Simulation summary

When the InH$_{2}$(PH$_{3}$)⁺ + H + 2e⁻ channel in electron ionization of gaseous InH$_{3}$(PH$_{3}$) is calculated with PBE0-D3(BJ)//ωB97X-D3(BJ) (remark: not checked against measurements), the thermochemical threshold energy at 0 K is 8.80 eV.

We ran G₀W₀@r²SCAN + r²SCAN relaxation energies on an interstitial As atom (As$_{\mathrm{i}}$) in germanium (Ge) (remark: an unsure finite-size correction; a lower state may be missing; spin-orbit coupling matters here, and is left out; a charge may not be stable; not converged with the cell's size; not checked against measurements) and found that its transition level above valence band (+1/0) is 0.45 eV and its transition level above valence band (0/-1) is 0.45 eV.

When SiHCl3 adsorbed on amorphous Si3N4 with 4.3 NH2 and 4.3 NH per nm² (1.16 nm² cell) is calculated with transition-state theory on ωB97M-V//r²SCAN+rVV10 (remark: not checked against measurements; includes a surface proton's move; one patch of a glass that a learned potential made; the slab has a lower form), the Arrhenius activation energy of molecular desorption (250 °C) is 0.83 eV, the log10 of the rate constant of molecular desorption in s⁻¹ (150 °C) is 8.1, the log10 of the rate constant of molecular desorption in s⁻¹ (250 °C) is 10.0, the log10 of the rate constant of molecular desorption in s⁻¹ (350 °C) is 11.3 and the log10 of the rate constant of molecular desorption in s⁻¹ (450 °C) is 12.2.

We ran one-shot HSE06 on r²SCAN+rVV10 orbitals and geometries on an isolated slab with 4 metal-atom layers built from bulk ferroelectric Pca21 HfO$_{2}$ in the (100) orientation (c as the polar axis, 2 O removed from each side per 25 Å² cell, 2 F added for every O removed) (remark: not checked against measurements; the k-mesh can miss a band edge) and found that its electron affinity (from the bulk band edge, mean of both faces) is 4.00 eV.

We ran transition-state theory on rev-vdW-DF2//r²SCAN+rVV10 on (ethylcyclopentadienyl)(pyrrolyl)ruthenium adsorbed on O-terminated TiN(111) with 1 ML O on the sites of the next N layer and H on 1/3 of the O atoms (0.93 nm² surface unit cell) (remark: not checked against measurements) and found that its Arrhenius activation energy of molecular desorption (250 °C) is 1.16 eV, its log10 of the rate constant of molecular desorption in s⁻¹ (150 °C) is 4.9, its log10 of the rate constant of molecular desorption in s⁻¹ (250 °C) is 7.5, its log10 of the rate constant of molecular desorption in s⁻¹ (350 °C) is 9.3 and its log10 of the rate constant of molecular desorption in s⁻¹ (450 °C) is 10.6.

We ran r2SCAN on C on the In site (CIn) in InAl$_{7}$N$_{8}$ (indium aluminum nitride) (space group Cm, #8) (ordered alloy) and found that its unpaired electrons (charge +1) is 0.0, its unpaired electrons (charge 0) is 1, its unpaired electrons (charge -1) is 0.0 and its local moment on the C atom (charge 0, in its PAW sphere) is 0.44 μB.

We ran r2SCAN on an interstitial Li in p-OSG (SiCOH), CH3/Si = 2/3 (q = +1, average of the lowest-energy sites of the cells) (remark: the glass is a bond-switching model) and found that its Bader charge of Li is 0.92 e and its net spin moment is 0 μB.

We ran RPBE on rescaled rev-vdW-DF2 geometries on CuAl$_{2}$(001) (θ phase, Al termination) with S on one top-plane Al site (remark: the same calculation in rev-vdW-DF2 missed its lab check on pure metals; metastable, as the impurity lies lower away from the site) and found that its substitution energy (S taken from gaseous H2S minus H2, Al returned to solid Al) is -0.19 eV and its segregation energy (from the like site 4.7 Å deep, negative if this site is favored) is -1.20 eV.